Formula, Symmetry, Method, Remark, Formation energy [eV/atom], experiment
SrCaPt₂Ga, "Imm2, No. 44", rev-vdW-DF2, doubtful: it includes the strain energy of another functional's geometry, -0.90, -
RbSnTe2F, P21/m, PBEsol, -, -1.15, -
GaAlAsSb, "P3m1, No. 156", r²SCAN, -, -0.37, -
MgLa₂HfO₆, "R3̄, No. 148", SevenNet-l3i5 (machine-learned potential), -, -3.35, -
Mg₄Rh₃Ir, "R3̄m, No. 166", PBEsol, -, -0.33, -
PdInSb, "P4/nmm, No. 129", PBEsol, -, -0.35, -
Ti2V2Ru, R-3m, r²SCAN+rVV10, -, -0.22, -
LaYSeS, "R3m, No. 160", MS2, -, -2.15, -
Na₂S, "P4₂/mnm, No. 136", PBEsol, -, -0.97, "Na2S (cubic, Fm-3m): formation enthalpy -372 kJ/mol (298 K)"
MgSc₂Ir, "Fm3̄m, No. 225", optPBE-vdW, -, -0.60, -
PdAs₂, "C2/c, No. 15", PBEsol, -, -0.28, -
ordered In₀.₂₅Ga₀.₅Al₀.₂₅, "Pmmm, No. 47", TM, doubtful: it includes the strain energy of another functional's geometry, 0.05, -